Simulation summary

| Compound | Symmetry | System | Functional | Result |
|---|---|---|---|---|
| Ni3CdH | Pm-3m | - | r2SCAN meta-GGA | density 9.32 g/cm3; E_compound − E_competing phases 50 meV/atom; cohesion energy 3.44 eV atom⁻¹; DOS at the Fermi level 0.89 per eV per atom |
| Rb4EuSi2Se6 | C2 | - | DFT (PBE) | density 3.92 g/cm3; cohesion energy 3.43 eV atom⁻¹ |
| UAu3Si | I4mm | - | DFT (PBE) | density 14.15 g/cm3; E_compound − E_competing phases 54 meV/atom; cohesion energy 4.17 eV atom⁻¹; DOS at the Fermi level 1.09 per eV per atom |
| Al3 Ru2 Sc3 Zr2 | P4/mmm, No. 123 | without spin polarization | r2SCAN meta-GGA | density 5.46 g/cm3; cohesion energy 5.25 eV atom⁻¹; DOS at the Fermi level 0.365 per eV per atom |